Computed values

HCOOH(ads) on clean Pd(111), coverage 0.95 per nm², intact
functional: vdW-DF2
shortest interfacial O-Pd bond, adsorbate O to substrate Pd: 2.39 Å